Calculated properties

| formula | space group | case | experiment | method | remark | surface energy [J/m²] |
|---|---|---|---|---|---|---|
| alpha-Ti | P6<sub>3</sub>/mmc | (10-10) surface plane | Ti (P63/mmc): mean surface energy = 1.7 J/m² | DFT (r2SCAN) | - | 2.24 |
| La<sub>3</sub>CuTiS<sub>7</sub> | P6<sub>3</sub> | (11-21) surface plane | - | DFT (r2SCAN) | may be polar | 0.72 |